First-principles data

GaAl<sub>2</sub>As<sub>3</sub> (gallium aluminum arsenide) (P3m1) / HSE06@PBE / calculated smallest direct gap: 1.870 eV
Ca3AsBrCl2 (P4/mmm) / PET-MAD-S 1.6+D3(BJ) (machine-learned potential) / bulk modulus: 40 GPa
intermetallic FeCo<sub>3</sub>Pt<sub>4</sub>Ni<sub>6</sub> (Pm) / hybrid DFT (HSE06) (remark: doubtful: the cell isn't fully relaxed) / energy of formation: -0.23 eV/atom
Ca<sub>3</sub>SbBrCl<sub>2</sub> (P4/mmm) / DFT (r2SCAN) / elastic constant C13: 11.10 GPa / elastic constant C33: 84.62 GPa / elastic constant C44: 16.90 GPa / Poisson's ratio (Hill average): 0.230 / longitudinal speed of sound in a polycrystal: 4.645 km/s / transverse speed of sound in a polycrystal: 2.752 km/s
wurtz-stannite MgCu<sub>2</sub>SiSe<sub>4</sub>, +3% (010) biaxial strain / DFT (PBEsol) / energy relative to the unstrained cell: 12.48 meV/atom / mean in-plane stress, positive in tension: 3.112 GPa
ZrTi5Ga2O2 (Amm2) / DFT (PBEsol) / lowest optical phonon at the zone centre (negative if imaginary): 127.8 cm⁻¹
Cd<sub>3</sub>MgS<sub>3</sub>Te (Amm2) / DFT (r2SCAN) / density: 5.576 g/cm³ / mean distance to the nearest neighbour: 2.704 Å / lattice constant a: 3.952 Å / lattice constant b: 11.18 Å / lattice constant c: 7.890 Å / mean distance from the Mg site to its 6 nearest neighbours: 2.743 Å
intermetallic CuCo<sub>3</sub>Al<sub>2</sub> (P4/mmm) / hybrid DFT (HSE06) / calculated band gap: 0.00 eV
Cs<sub>2</sub>InH<sub>5</sub> (cesium indium hydride) (P4/mmm), +2% uniaxial strain parallel to [110] / DFT (r2SCAN) / mean electron mass: 0.42 m_e
intermetallic TaCo<sub>2</sub>Ni (I-4m2), under +1.5% shear between [100] and [001] / HISS / net moment: 0.68 μB/atom
Sr2Pd3ZnGe4 (P-4m2) / HSE12 / density of states within about 0.2 eV of the Fermi level: 0.330 states/eV per atom
intermetallic FePt<sub>12</sub>In<sub>3</sub> (P4/mmm) / MACE-MPA-0 (machine-learned potential) / elastic constant C44: 80.48 GPa / Poisson's ratio (Hill average): 0.354 / longitudinal speed of sound in a polycrystal: 4.022 km/s / transverse speed of sound in a polycrystal: 1.912 km/s / elastic Debye temperature: 252.8 K
intermetallic Co<sub>2</sub>Pt<sub>4</sub>AuCu (P4mm) / DFT (PBEsol) / lattice constant a: 2.717 Å / lattice constant c: 14.96 Å / density: 17.42 g/cm³ / mean distance to the nearest neighbour: 2.614 Å
intermetallic Co<sub>2</sub>NiAl<sub>2</sub> (R3m) / DFT (PBEsol) / energy of formation: -0.36 eV/atom
Li9BiSb2 (Immm), +0.75% biaxial strain in the (001) plane / DFT (r2SCAN) / calculated band gap: 0.94 eV
AlBiSe (aluminum bismuth selenide) (Pnma) / hybrid DFT (HSE06) (remark: doubtful) / refractive index at 589 nm: 3.648 / extinction coefficient at 589 nm: 0.424
tetradymite-type Bi<sub>2</sub>Se<sub>2</sub>Te / r2SCAN+D3(BJ) / onset of strong absorption (10 per μm): 1.470 eV / reflectance at 589 nm: 58.76 % / refractive index at 589 nm: 6.120 / extinction coefficient at 589 nm: 2.945 / refractive index at 193 nm: 1.040 / extinction coefficient at 193 nm: 1.434
La<sub>2</sub>PdZnO<sub>6</sub> (lanthanum palladium zinc oxide) (R-3) / DFT (r2SCAN) / energy of formation: -2.47 eV/atom
α-As2Te3 (C2/m), +3% uniaxial strain along [001] / r2SCAN+D3(BJ) / mean electron mass: 0.12 m_e; vs measured: unstrained As2Te3 (C2/m): electron mass 0.36 m_e (300 K)
Hf3SSeTe4 (P3m1), -1.6% biaxial strain in the (0001) plane / r2SCAN+D3(BJ) / lattice constant a: 3.807 Å / lattice constant c: 19.83 Å / density: 7.719 g/cm³ / mean distance to the nearest neighbour: 2.743 Å / shortest distance from Hf to its first shell of neighbours: 2.542 Å / longest distance from Hf to its first shell of neighbours: 2.870 Å
intermetallic Mg<sub>3</sub>Cu<sub>4</sub>In (I4/mmm) / hybrid DFT (HSE06) (remark: without LO-TO splitting) / top optical phonon: 282 cm-1
ScBiO<sub>4</sub> (scandium bismuth oxide) (Cmmm) / DFT (r2SCAN) / mean electron mass: 0.25 m_e
LiNiGa6 (P4/mmm) / DFT (r2SCAN) / volume: 17.1 Å³/atom
intermetallic Ti<sub>2</sub>Sn (P6<sub>3</sub>/mmc), +1.2% (10-10) biaxial strain / PET-OMat-S (machine-learned potential) / energy relative to the unstrained cell: 3.217 meV/atom / mean in-plane stress, positive in tension: 2.275 GPa